DFT results

Calculations on K₂PrCl₅ (Pnma, #62) with r2SCAN+rVV10 yield a bulk modulus B_0 of 24 GPa.
Calculations on Nb₂V₉SiB₆ (P4/mcc, #124) with r²SCAN yield a bulk modulus B_0 of 241 GPa.
Calculations on Hf₂Mo₂C₃ (C2/m, #12) with r²SCAN yield a bulk modulus B_0 of 223 GPa.
With r2SCAN+U, we obtain for Na₂CrCl₄ (P2₁/c, #14) a bulk modulus B_0 of 27 GPa.